Computed values

Within r2SCAN+rVV10, the ligand transfer F* + HCOOH → HCOO* + HF, which hands HCOO to a top Zn atom (originally bonded to 4 F and 1 O) on fluorinated wurtzite ZnO(10-10) with 11.9 F/nm² (1.34 nm² cell) (remark: this method missed its lab check on barriers; a lower path may exist; the surface is metastable, as it has a lower form) is found to have an intrinsic barrier from the adsorbed state of 0.52 eV, an ETS − E_separated reactants of -0.67 eV, an activation energy of the reverse reaction, measured from the adsorbed products of 0.08 eV and an effective activation energy Ea,eff (largest uphill climb from any state to a later one, desorption included) of 0.98 eV. Within optB88-vdW//r2SCAN+rVV10, the reaction C5H7O2* + H2O → Hacac + OH* at a full inhibitor layer of acetylacetone (enol) (bound by Hacac → C5H7O2* + ½ H2; 3.3 per nm²) on clean Mo(110) surface (1.54 nm² cell) (remark: r2SCAN+rVV10 missed its lab check on layers' densities and losses; a higher saddle may lie on the way; includes a rearrangement of the surface; the reference surface relaxed to a lower form) is found to have a transition-state energy relative to the adsorbed state of 0.73 eV. The etch step (*Si)2(*SiH)SiH + H2O(g) → (*Si)2(*SiH)Si(OH) + H2(g) (H2O replacing H) on dimer-reconstructed Si(100)-(2×1) surface with each dimer atom capped by one H (1.18 nm² cell) was studied in ωB97M-V//r2SCAN+rVV10 with a CCSD(T) cluster correction (remark: r2SCAN+rVV10 missed its lab check on barriers), where its intrinsic barrier from the adsorbed state equals 1.91 eV, its ETS − E_separated reactants equals 1.66 eV, its activation energy of the reverse reaction, measured from the adsorbed products equals 2.27 eV and its effective activation energy Ea,eff (largest uphill climb from any state to a later one, desorption included) equals 1.91 eV. The reaction Mo(CO)5* + H2 → Mo(CO)5(H2) (which leaves the surface) on Mo(CO)5* on a-SiO2 (4.1 OH/nm², formed via Mo(CO)6 → Mo(CO)5* + CO) (1.45 nm² cell) was studied in rev-vdW-DF2//r2SCAN+rVV10 (remark: not checked against measurements; one patch of a glass that a learned potential made; the slab has a lower form), where its transition-state energy relative to the adsorbed state equals 0.44 eV, its energy of the transition state with respect to the separated reactants equals 0.31 eV, its reaction energy to the adsorbed products, relative to the separated reactants equals -0.03 eV, its reaction energy to the fully separated products, referenced to the separated reactants equals 0.69 eV and its byproduct desorption energy, E_des equals 0.72 eV. Within PBE0-D3(BJ) on r2SCAN+rVV10 geometries, the reaction Si-N + HF → Si-F + H-N of one molecule with one Si-N bond in Si3N4 (amorphous) (at the bond with the lowest transition state found) (remark: barely checked against measurements; a learned potential made the glass; probably about 0.2 eV too low, to judge by coupled cluster on molecules; the molecule may have easier ways to react; the attacked bond doesn't fully break) is found to have an Ea (from the molecule's lowest state next to the bond) of 0.31 eV. Within rev-vdW-DF2//r2SCAN+rVV10, the etch step (*Ge)2(*GeCl)SiCl + HCl(g) → (*Ge)2SiCl2 + *GeHCl (HCl breaking the Si-Ge dimer bond) on Cl-terminated Si0.5Ge0.5(100)-(2×1) with one Cl per dimer atom (at the Si that starts bonded to Cl at 2.04, Ge at 2.38, Ge at 2.39 and Ge at 2.46 Å, whose 2.46 Å bond breaks, 1.22 nm² cell) (remark: r2SCAN+rVV10 missed its lab check on barriers; one random arrangement of the alloy) is found to have a ΔE‡ relative to the adsorbed reactants of 1.54 eV, an energy of the transition state with respect to the infinitely separated reactants of 1.38 eV, an Ea (reverse) of 1.46 eV and an overall energy barrier (largest rise from any state to a later one) of 1.54 eV. The reaction O-H* + acetone → O-(acetone·H)* on amorphous Al2O3 with 7.2 OH per nm² (1.11 nm² cell) was studied in HSE06-D3(BJ)//r2SCAN+rVV10 (remark: r2SCAN+rVV10 missed its lab check on barriers; includes a surface proton's move; one patch of a glass that a learned potential made; the slab has a lower form), where its transition-state energy relative to the adsorbed state equals 1.24 eV. Within rev-vdW-DF2//r2SCAN+rVV10, the reaction O-H* + Hf(OtBu)4 → O-Hf(OtBu)3* + tBuOH (first ligand exchange) on hydroxylated HfO2 (monoclinic) (-111), 2.3 terminal + 2.3 bridging OH/nm^2 (1.31 nm² cell) (remark: r2SCAN+rVV10 missed its lab check on barriers; a higher saddle may lie on the way; crowded by its periodic images) is found to have a forward reaction barrier from the adsorbed state of 0.94 eV, an ETS − E(separated reactants) of -1.58 eV and a reverse reaction barrier relative to the adsorbed product state of 0.37 eV. The reaction Ge2H6(g) → GeH3* + GeH3* (dissociative adsorption) at the two atoms of one dimer (bare Ge and bare Ge) on H-terminated Si0.75Ge0.25(001)-(2×1) apart from the reaction site, pseudomorphically strained to Si (−1.0%) (2.36 nm² cell) was studied in rev-vdW-DF2//r2SCAN+rVV10 (remark: r2SCAN+rVV10 missed its lab check on barriers; one random arrangement of the alloy), where its forward reaction barrier from the adsorbed state equals 0.89 eV, its ETS − E(separated reactants) equals 0.40 eV and its overall energy barrier (largest rise from any state to a later one) equals 0.89 eV. The reaction BH3(g) → BH2* + H* (dissociative adsorption) at two neighbouring atoms of a step's edge (bare C and bare C) on otherwise H-covered 4H-SiC(0001) with bilayer steps (2.62 nm² cell) was studied in HSE06-D3(BJ)//r2SCAN+rVV10 (remark: r2SCAN+rVV10 missed its lab check on barriers; a spin crossing wasn't calculated), where its forward reaction barrier from the adsorbed state equals 0.19 eV, its ETS − E(separated reactants) equals -0.74 eV and its energy barrier of the reverse step equals 3.91 eV. Within RPBE//r2SCAN+rVV10, the reaction CH3* + H* → CH4(g) (recombinative desorption) at two bonded surface atoms (Ga-CH3 and As-H) on otherwise adsorbate-free In0.5Ga0.5As(110) surface (1.46 nm² cell) (remark: r2SCAN+rVV10 missed its lab check on barriers; a higher saddle may lie on the way; one random arrangement of the alloy) is found to have an activation energy barrier (Ea) of 1.42 eV and a reverse reaction barrier relative to the adsorbed product state of 2.04 eV. The reaction SiHCl3(g) → SiHCl2* + Cl* (dissociative adsorption) at the two atoms of one dimer (bare Si and bare Si) on Si(001)-(2×1):H with one Sb atom in the nearest like top-layer position not directly bonded to the reaction site, which is itself not part of the H coverage (no H on Sb, 2.36 nm² cell) was studied in r2SCAN+rVV10 (remark: this method missed its lab check on barriers), where its forward reaction barrier from the adsorbed state equals 0.18 eV, its ETS − E(separated reactants) equals -0.21 eV, its energy barrier of the reverse step equals 2.23 eV and its overall energy barrier (largest rise from any state to a later one) equals 0.18 eV. The reaction Ru(EtCp)(dmpd) → Ru(dmpd)* + EtCp* (Ru(EtCp)(dmpd) = (2,4-dimethylpentadienyl)(ethylcyclopentadienyl)ruthenium) at a full inhibitor layer of trimethoxy(propyl)silane (bound by Si(nPr)(OMe)3 → SiC5H13O2* + CH3O*; 1.7 per nm²) on pristine TiN(100) (1.78 nm² cell) was studied in optB88-vdW//r2SCAN+rVV10 (remark: not checked against measurements; from a constrained structure, not a true saddle; its electronic state is in doubt), where its transition-state energy relative to the adsorbed state equals 3.30 eV. The reaction Ge-H* + BCl3 → Ge-BCl2* + HCl on H-passivated Ge(100)-2×1 with each dimer atom bonded to one H (1.28 nm² cell) was studied in r2SCAN+rVV10 (remark: this method missed its lab check on barriers), where its transition-state energy relative to the adsorbed state equals 1.35 eV and its energy of the transition state with respect to the separated reactants equals 1.05 eV. The etch step *Ti + *OH + HCl(g) → *Ti-Cl + H2O(g) (HCl turning OH into H2O; once the site has reacted with 1 HCl) on clean rutile TiO2(110) surface (1.15 nm² cell) was studied in r2SCAN+rVV10 (remark: not checked against measurements; no saddle was found; sensitive to the slab's thickness), where its activation energy from the initial state equals 0.00 eV. Within r2SCAN+rVV10, the reaction Ru(EtCp)2 → Ru(EtCp)* + EtCp* (Ru(EtCp)2 = bis(ethylcyclopentadienyl)ruthenium) at a full inhibitor layer of CF3COOH (bound by CF3COOH → C2O2F3* + ½ H2; 6.1 per nm²), less one molecule per cell, on clean Cu(111) surface (1.48 nm² cell) (remark: not checked against measurements; a surface atom is drawn up, over an unknown barrier; from a constrained structure, not a true saddle; the adsorbed precursor is ionized, so this holds only at about one per cell; the inhibitors move aside, over an unknown barrier) is found to have a transition-state energy relative to the adsorbed state of 4.68 eV.